First-principles data

crystal & case & theory & remark & maximum energy along the proposed reaction path, relative to the adsorbed reactant [eV] \\
\hline
the reaction Si3H8* → SiH3SiH2* + SiH3* on Si-terminated tetragonal WSi2(112) precovered with 12.9 O per nm² & 1.24 nm² cell & optB88-vdW//rev-vdW-DF2 & the same calculation in rev-vdW-DF2 missed its lab check on clean surfaces' barriers; the surface itself rearranges; it may split as it lands; the layer rearranges into a higher form than its reference, and a lower one may exist; may include a further rebuilding of the surface; a lower path may have been missed; no saddle, and the path may rise further & 3.30 \\